Computed values

- free-standing (001) slab of polar orthorhombic (Pca21) Hf$_{0.5}$Zr$_{0.5}$O$_{2}$ with 6 cation layers, polar axis c, Hf and Zr in alternate planes, with 2 × (O added as a peroxide) on each face per 26 Å² cell, faces named by its polarization as cut: r²SCAN+rVV10 (remark: not checked against measurements; the film left that phase as it relaxed, and what it became depends on the search) mean bond length of peroxide O bound to 2 cations (at the polarization's negative face) 2.14 Å, mean Bader charge of peroxide O bound to 2 cations (at the polarization's negative face) -0.69 e
- free-standing (010) slab of polar orthorhombic (Pca21) HfO$_{2}$ with 6 cation layers, polar axis c, with 1 × (O added as a peroxide) on each face per 26 Å² cell: r²SCAN+rVV10 (remark: not checked against measurements) mean bond length of peroxide O bound to 2 cations (at the surface) 2.21 Å, mean Bader charge of peroxide O bound to 2 cations (at the surface) -0.69 e
- antipolar Pbca ZrO$_{2}$ (100) slab in vacuum (6 cation layers), indexed on a 10.1 × 5.3 × 5.1 Å cell, with 1 × (O added as a peroxide) on each face per 27 Å² cell: r²SCAN+rVV10 (remark: not checked against measurements) mean bond length of peroxide O bound to 2 cations (at the surface) 2.23 Å, mean Bader charge of peroxide O bound to 2 cations (at the surface) -0.69 e
- free-standing β-Ga$_{2}$O$_{3}$ (001) slab (C2/m phase) with 6 cation layers, indexed on a 12.2 × 3.0 × 5.8 Å cell, 2×1 cell, with 1 × (O added as a peroxide) on each face per 37 Å² cell: r²SCAN+rVV10 (remark: not checked against measurements) mean bond length of peroxide O bound to 2 cations (at the surface) 2.03 Å, mean Bader charge of peroxide O bound to 2 cations (at the surface) -0.66 e